DFT results

Formula & Case & Functional & Remark & Thermodynamic charge-state transition energy (+1/0) from the valence band top of SnO [eV] \\
\hline
O vacancy near the a-Al2O3/SnO(001) interface & a-Al2O3 side, 4.9 Å from interface 2, site with 3 Al nearest neighbors & TASK & one site in one model; one charge is only metastable; the same calculation in HSE06 missed its lab check & -0.44 \\